Calculated properties

Task: estimate the DFT-PBEsol result for PtAuAg2 (P-6m2, hexagonal) (remark: without LO-TO splitting).
Answer: highest zone-center phonon 180 cm-1

Q: What does DFT-PBEsol give for IrPd2Zn5 (I4/mmm) (remark: without LO-TO splitting)?
A: The highest zone-center phonon is 232 cm-1.

Task: estimate the MACE-MPA-0 (machine-learned potential) result for FeAuSb4 (P2_1/c, monoclinic) (remark: without LO-TO splitting).
Answer: highest zone-center phonon 225 cm-1

Q: What does DFT-PBEsol give for SrMgAgZn (R3m, rhombohedral) (remark: without LO-TO splitting)?
A: The highest zone-center phonon is 272 cm-1.

Q: What does EAM (force field) give for W4Mo3 (C2/m, monoclinic) (remark: without LO-TO splitting)?
A: The highest zone-center phonon is 266 cm-1.

Q: What does DFT-PBEsol give for NbRu4CuAl4 (Amm2) (remark: without LO-TO splitting)?
A: The highest zone-center phonon is 388 cm-1.

Task: estimate the PET-OMat-S (machine-learned potential) result for Nb5W2 (I4/mmm, tetragonal) (remark: without LO-TO splitting).
Answer: highest zone-center phonon 232 cm-1

Q: What does DFT-PBEsol give for YPtAg2 (I4/mmm) (remark: without LO-TO splitting)?
A: The highest zone-center phonon is 189 cm-1.